Simulation summary

Within GGA-PBEsol, BaLaO [P4/nmm, No. 129] (remark: doubtful: it relaxed to a cell whose proportions differ from the given one's by over 8%) is found to have a volume of 36.4 Å³/atom.

TaRu$_2$Ni$_3$Al$_4$ [P4mm, No. 99] was studied in r²SCAN, where its volume equals 13.0 Å³/atom.

Within r²SCAN, SrCa$_3$Cu$_4$ [P3m1, No. 156] is found to have a volume of 27.6 Å³/atom.

Within HSE, Be$_3$ZnSTe$_3$ [R3m, No. 160] is found to have a volume of 21.7 Å³/atom.